Simulation summary

Task: estimate the r²SCAN result for Ba4AlNbO8 (space group P21/c, #14).
Answer: hole effective mass along b 5.2 m0 and hole eff. mass (a direction) 15 m0

Q: What does r²SCAN give for NaPa(AsO4)2 (space group I-4m2, #119)?
A: The me* (∥ ab) is 18 m0 and the electron effective mass along c is 13 m0.

Task: estimate the r²SCAN result for SrRhSn5 (space group P4/mmm).
Answer: bulk modulus K 64 GPa

Q: What does r²SCAN give for Zr2TiGa2 (space group P4/mbm, #127)?
A: The Bader volume averaged over Zr sites is 17.0 Å3, the Bader volume averaged over Ti sites is 15.5 Å3 and the Bader volume averaged over Ga sites is 22.8 Å3.